DFT results

gas-phase DEA pathway of CoF2(OH) with CoF2⁻ as the ionic fragment and OH as the neutral fragment / PBE0-D3(BJ)//ωB97X-D3(BJ) (remark: not checked against measurements) / thermochemical reaction threshold ΔE(0 K) 0.29 eV
reaction IrH(PF3)4(g) + SiH2Cl2(g) → IrSi(s) + 4 PF3(g) + 1/2 H2(g) + 2 HCl(g) / rev-vdW-DF2 (remark: this method missed its lab check, putting depositions too far uphill) / reaction energy (electronic) 2.07 eV / ΔG at 200 °C with each gas at 1 bar -1.42 eV / ΔG at 300 °C with each gas at 1 bar -2.07 eV / ΔG at 400 °C with each gas at 1 bar -2.72 eV
amorphous InGaZnO4 (cooled at 270 K/ps), O atom (bonded to 1 In, 1 Ga and 2 Zn at 1.90 to 2.23 Å), defect-free, quenched sample 1 / HSE06 on r2SCAN geometries (remark: such values missed their lab check; a learned potential made the glass) / C_Q (e²qQ/h) of ¹⁷O -2.25 MHz
dissociative electron capture by gaseous CaBr2 to give CaBr + Br⁻ / ωB97M-V//ωB97X-D3(BJ) (remark: not checked against measurements) / thermochemical reaction threshold ΔE(0 K) 1.14 eV
Dy2O3 (Ia-3), H on O's site / HSE (remark: a further charge may be stable; this method missed its lab check) / maximum stable charge state, q_max 1 e / q_min (lowest stable charge state) -1 e
aluminum nitride (AlN), cerium incorporated on the aluminum sublattice (Ce_{Al}) / DD-RSH-CAM (remark: not checked against measurements) / 0–0 transition energy for hole capture starting from charge state 0 3.22 eV / dFC (hole capture, initial charge state 0) 0.88 eV / ⟨ħω⟩ (h⁺ capture, initial q = 0) 85 meV / HR factor S, lower limit (h⁺ capture, charge state 0) 10.4 / classical hole capture barrier (q = 0) 1.57 eV / vertical emission energy for radiative hole capture by the 0 state 2.35 eV
amorphous multicomponent oxide with In, Ga and Zn cations in a mole ratio of 5:1:3, In atom (neighbours O at 2.10, 2.12, 2.13, 2.13 and 2.17 Å; nearest metal Zn at 2.94 Å; 2.32 Å from the defect) at an O vacancy (charge +2; the missing O was bonded to 2 In, 1 Ga and 1 Zn; nearest metals In at 2.3 Å, In at 2.3 Å, Zn at 2.5 Å, Ga at 2.9 Å and In at 3.3 Å) / HSE06 ΔSCF on r2SCAN geometries (remark: not checked against measurements; a learned potential made the glass; the structure isn't a minimum in HSE06; includes a lasting rearrangement of the glass; without the cell's charged background, about 0.2 eV higher per unit of positive charge) / In 3d core-level shift (CLS) from the mean In binding energy in the pristine film 0.36 eV
one Hf atom on free-standing monolayer 1H-WS2 with one S vacancy in the upper face / HSE06+rVV10 on r2SCAN+rVV10 geometries (remark: the same calculation in r2SCAN+rVV10 missed its lab check) / maximum binding energy over all sites, relative to the free atom (positive = bound) 6.59 eV / transition-state energy for penetration relative to the free atom -0.27 eV / energy at the global minimum site vs. adatom on the pristine sheet -4.60 eV / energy of the penetration transition state referenced to the adatom on the pristine sheet 1.72 eV
aqueous conversion of [TeF(OH)3(H2O)] (distorted square pyramidal, singlet) to [TeF(OH)3(H2O)2] (octahedral, singlet), mass-balanced with liquid-phase water / ωB97M-V/SMD//B3LYP-D4 with no outer waters (remark: not checked against measurements) / standard free energy change ΔG° at 25 °C 15.3 kJ/mol
gaseous SiMe3(OiPr), name: isopropoxytrimethylsilane / ωB97M-V without VV10//ωB97X-D3(BJ) (remark: not checked against measurements) / static isotropic electronic polarizability α_iso 15.6 Å³
polar orthorhombic Hf0.5Zr0.5O2 containing Ge on 6.25% of cation sites and uncompensated V_O on 3.12% of O sites, no applied stress, random alloy modelled by one Hf15Zr15Ge2O62 SQS, single-domain, axis convention: 1 the longest axis, 3 parallel to P on the fluorite-referenced branch / r2SCAN+rVV10 / unrelaxed-ion elastic constant C33 420 GPa
He + Pt system (two neutral atoms in free space), lowest-energy state found, μ > 0 for Pt(δ+) polarity / scalar-relativistic r2SCAN / dipole moment function μ(R) at R = 1.4 Å 0.47 D / dipole moment function μ(R) at R = 1.5 Å 0.37 D / dipole moment function μ(R) at R = 1.6 Å 0.28 D / dipole moment function μ(R) at R = 1.8 Å -1.50 D / dipole moment function μ(R) at R = 2 Å -1.13 D / dipole moment function μ(R) at R = 2.2 Å -0.81 D
non-crystalline SiO2 with 4.1 surface OH per nm², reaction O-H* + SiMe3(NHSiMe3) → O-SiMe3* + SiMe3(NH2) (first ligand exchange), surface cell area 1.45 nm² / RPBE//r2SCAN+rVV10 (remark: r2SCAN+rVV10 missed its lab check on barriers; one patch of a glass that a learned potential made) / ΔE‡ (from an intermediate) 0.77 eV / transition-state energy relative to the separated reactants 0.91 eV / reverse activation barrier measured from the adsorbed final state 0.87 eV / Ea,overall incl. desorption (largest energy increase from any state to a later one) 0.91 eV
W(N(CH3)2)2 adsorbed on W(110) / r2SCAN+rVV10//rev-vdW-DF2 (remark: the same calculation in rev-vdW-DF2 missed its lab check) / ΔE_form (ref. W(s), CH4(g), NH3(g), H2(g)) 1.76 eV
ferroelectric orthorhombic hafnium oxide, oxygen vacancy defect (Vac_{O}), O site in a shell of 4 Hf, mean radius 2.18 Å, charge states 0 and -1 with net moments of 0 μB and 1 μB respectively / DD-r2SCAN (remark: from an extrapolated curve; such barriers missed their lab check, and real ones can be far lower) / electron capture barrier Eb (classical, CCD, initial charge state q = 0) 0.03 eV
hydrolytic Si–O cleavage facilitated by aqueous F⁻ in a Si(OH)3-OSiH3 cluster representing SiO2, 3 extra explicit H2O, [etchant] = 1 M, associative pathway / PBE0-D3(BJ)/SMD//B3LYP-D4 (remark: this method missed its lab check) / ΔG‡(25 °C, largest rise from reactants or any earlier minimum) 70.9 kJ/mol / log10 of the pseudo-first-order Eyring rate constant per bond in s⁻¹ at 25 °C and 1 mol/L etchant 0.4